Crystal	Symmetry	Case	Method	Average DOS within approximately ±0.2 eV of the Fermi level [states/eV per atom]
InAl3C3	P-6m2	+0.5% uniaxial strain along [0001]	r2SCAN	0.218
NbWS3Te	P3m1	-	rev-vdW-DF2	0.483